When Tl2HgMnCl6 (space group C2/m) is calculated with r²SCAN + spin-orbit coupling, the magnetic anisotropy energy density is 0.016 MJ/m³ and the anisotropy energy E_ani is 0.026 meV per magnetic atom.